First-principles data

Within r2SCAN with HSE06 band edges, a barium vacancy (V(Ba)) in BaNbSbO₆ (space group P3̄1c, No. 163) (remark: further charges may be stable) is found to have a zero phonon line (electron capture at charge -1) of 2.74 eV, a relaxation energy (electron capture at charge -1) of 1.49 eV, a mean phonon energy (electron capture at charge -1) of 58 meV, a lower bound on the Huang Rhys factor (electron capture at charge -1) of 25.8, a classical barrier to nonradiative capture (electron capture at charge -1) of 0.27 eV and an emission peak if radiative (electron capture at charge -1) of 1.26 eV. A substitutionally disordered alloy of BaSn₀.₂Zr₀.₈(PO₄)₂ (space group C2/m, No. 12) was studied in HSE06, where its calculated band gap equals 6.24 eV. Tin-site antimony (Sb(Sn)) in ordered ZnSnAs₀.₅P₁.₅ (space group C2, No. 5) was studied in r2SCAN with HSE06 band edges, where its transition level above valence band (+1/0) equals 1.10 eV and its transition level below conduction band (+1/0) equals 0.29 eV. ordered CuAlSe₁.₅S₀.₅ (201̄) (space group C2, No. 5) (Cu-terminated, with S beneath, from the bulk band edges) was studied in HSE06, where its electron affinity equals 3.45 eV.